{"formula": "gaseous Si(iBu)Cl3", "case": "name: trichloro(isobutyl)silane", "xc": "G0W0@ωB97X-D3(BJ)//ωB97X-D3(BJ)", "remark": "not checked against measurements", "binding energy of occupied level 17 counted down from the HOMO, degenerate levels counted once [eV]": 22.6, "binding energy of occupied level 18 counted down from the HOMO, degenerate levels counted once [eV]": 25.3, "binding energy of occupied level 19 counted down from the HOMO, degenerate levels counted once [eV]": 25.7, "binding energy of occupied level 20 counted down from the HOMO, degenerate levels counted once [eV]": 26.3}